DFT results

Compound & Space group & Case & Functional & Result & lab value \\
\hline
HfSiC2 & P3m1 & In substituting for Si (site 3 of 3), 1 in 9 & PBEsol & a-axis lattice constant 3.316 angstrom; lattice parameter c 16.68 angstrom; average bond length at the dopant site (4 nearest neighbors) 2.237 angstrom; change in cell volume per atom 2.360 % & - \\
MnNbBr6 & No. 162 & - & rev-vdW-DF2 & a-axis lattice constant 6.574 angstrom; lattice parameter c 6.106 angstrom & - \\
Ge5Sn7 & No. 8 & - & PBEsol & a-axis lattice constant 22.66 angstrom; cell length b 4.355 angstrom; lattice parameter c 7.197 angstrom; β angle of the conventional unit cell 90.05 ° & - \\
silicon dioxide & No. 1 & - & PBE & a-axis lattice constant 4.959 angstrom; cell length b 7.139 angstrom; lattice parameter c 7.145 angstrom & - \\
niobium monophosphide & No. 109 & - & PBEsol & a-axis lattice constant 3.320 angstrom; lattice parameter c 11.29 angstrom & a = 3.325, c = 11.38 Å (NbP type, room-temperature phase) \\
LiAg3Pd2H4 & No. 38 & - & PBE & a-axis lattice constant 4.585 angstrom; cell length b 4.586 angstrom; lattice parameter c 10.86 angstrom; crystal density 7.965 g/cm^3; average nearest-neighbor distance 1.836 angstrom; shortest interatomic distance 1.689 angstrom & - \\
InAl2N3 & Cm & - & PBE & a-axis lattice constant 12.06 angstrom; cell length b 3.254 angstrom; lattice parameter c 7.745 angstrom & - \\
Hf3ZrC2N2 & No. 139 & S_{N}, substituted fraction x = 1/8 & r²SCAN & a-axis lattice constant 4.640 angstrom; lattice parameter c 9.253 angstrom; average bond length at the dopant site (6 nearest neighbors) 2.471 angstrom; change in cell volume per atom 2.880 % & - \\
Fe3Ni4 & No. 160 & Mo_{Fe} (site 2 of 3), 16.7% Mo substitution & PBE & a-axis lattice constant 2.547 angstrom; lattice parameter c 43.61 angstrom; average bond length at the dopant site (12 nearest neighbors) 2.625 angstrom; change in cell volume per atom 3.204 % & - \\
Pt3Ga7 & No. 229 & Ge_{Ga} (4-fold site), substituted fraction x = 1/28 & PBEsol & a-axis lattice constant 8.768 angstrom; average bond length at the dopant site (4 nearest neighbors) 2.582 angstrom; change in cell volume per atom 0.093 % & - \\
Sn3Si3C2Ge4 & No. 25 & - & r²SCAN & a-axis lattice constant 3.794 angstrom; cell length b 3.877 angstrom; lattice parameter c 16.35 angstrom & - \\
HfTa2C3 & No. 139 & - & r²SCAN & a-axis lattice constant 3.196 angstrom; lattice parameter c 13.53 angstrom & - \\